DFT results

Crystal  Symmetry  System  Theory  Remark  Substitution energy E_sub [eV]
YPdAs  P31m  Mg_As (next to 3 Pd and 6 Y), 1 in 9  PBEsol  -  3.8
Ba2ZrSnO6  Fm-3m  Bi_Sn, 1 in 4  r2SCAN  -  3.6
TaPt3S4Se4  P3m1  Te_S (site 4 of 4), 1 in 12  optB88-vdW  doubtful: it includes the strain energy of another functional's geometry  1.3
ScInS2  R-3m  Cd_In, 1 in 7  PBEsol  doubtful: the cell's symmetry or starting geometry may have kept it from a lower structure  0.7
Pd13Al9  P-3m1  Au substituting for Pd (site 1 of 4), 1 in 26  r2SCAN  -  0.4
Sc3O  R-3c  La_Sc, 1 in 24  r2SCAN+D3(BJ)+SOC  -  0.8
L12 TaCo3  -  Ga_Co, 1 in 24  HSE06  -  -0.7
RuPt2NiAl4  I4/mmm  Au_Ni, 1 in 4  r2SCAN  -  0.9
CoNi6Cu  P4/mmm  Ag substituting for Ni (next to 4 Co and 8 Ni), 1 in 24  N12  doubtful: it includes the strain energy of another functional's geometry  1.2
SnGe11  Cm  Sb_Sn, 1 in 4  optB88-vdW  doubtful: it includes the strain energy of another functional's geometry  0.4
M'-yttrium orthotantalate  -  Ir_Ta, 1 in 4  r2SCAN  -  9.4
akimotoite (MgSiO3)  R-3  Fe substituting for Si, 1 in 14  PBEsol  doubtful  4.8
Mg3Zn5S5Te3  P3m1  Sb_Zn (site 5 of 5), 1 in 15  HSE06  doubtful: it includes the strain energy of another functional's geometry  2.9
Cu3SbSe4  I-42m  Ag_Cu (site 1 of 2), 1 in 12  optB86b-vdW  doubtful: it includes the strain energy of another functional's geometry  0.3
gamma-tellurium(IV) oxide  -  P_O (next to 1 Te), 1 in 16  PBEsol+D3(BJ)  doubtful: it includes the strain energy of another functional's geometry  4.5
InGaSb2  Pm  S_Sb (site 5 of 6), 1 in 12  PET-OMat-S+D3(BJ) (machine-learned potential)  -  -0.8
indium monophosphide  -  Mo_In, 1 in 16  PET-OMat-S (machine-learned potential)  -  1.9
palladium  -  Ti_Pd, 1 in 27  r2SCAN+SOC  -  -3.5
Y6PAs5  C2/m  Ba substituting for Y (site 1 of 2), 1 in 18  r2SCAN+SOC  doubtful: it includes the strain energy of another functional's geometry  2.5
Cs2TaSI5  I4mm  Br_S, 1 in 4  BEEF-vdW  doubtful: it includes the strain energy of another functional's geometry  0.0
BaCa2Au2  I4/mmm  Cu_Au, 1 in 10  r2SCAN  -  1.7
Rh2Al5  P63/mmc  Ga substituting for Al (next to 6 Al and 6 Rh), 1 in 20  SCAN  doubtful: it includes the strain energy of another functional's geometry  0.7
La2AlSi  Pmc2_1  As_Si, 1 in 8  HSE06  -  -1.3
Sc4Rh2AuCu  R-3m  Co_Cu, 1 in 4  r2SCAN  -  0.2
KSrNb2O6  Cmmm  Se_O (site 2 of 2), 1 in 18  OFR2  doubtful: it includes the strain energy of another functional's geometry  5.5
NaCdSb  P4/nmm  Hg_Cd, 1 in 8  PET-MAD-S 1.6 (machine-learned potential)  -  0.5
Ge9Si7  Cm  In_Ge (site 8 of 9), 1 in 18  HSE06  doubtful: it includes the strain energy of another functional's geometry  1.1
rock-salt stannous telluride  Fm-3m  Ni_Sn, 1 in 16  MACE-MPA-0 (machine-learned potential)  -  1.0
Y2MnIr4Si3  P-4m2  Zr_Y, 1 in 8  PET-OMat-S (machine-learned potential)  not the ground state  0.7
BeZnSi2P4  I-4  Sb_Zn, 1 in 4  HSE06  doubtful: it includes the strain energy of another functional's geometry  4.3
LaY4Cu5  P4/mmm  Zr substituting for Y (site 2 of 2), 1 in 16  PBEsol  -  0.3
Hf2Ti2CN3  P4/mmm  O substituting for C, 1 in 4  PBEsol  -  -3.7